DFT results

Compound	System	Theory	Remark	Harmonic freq. (intensity-weighted avg.) [cm-1]
TMS-functionalized SiO2(101) (α-cristobalite, 2.4 OTMS and 2.4 OH per nm²)	band of the antisymmetric C-H stretch of CH3 bonded to Si (4 modes per cell) at the reacting site before the step O-H* + SiMe3(NMe2) → O-SiMe3* + HNMe2, supercell cross-section 1.6 nm²	DFT (PBEsol)	such values missed their lab check in r2SCAN+rVV10; one of several forms of this termination	3040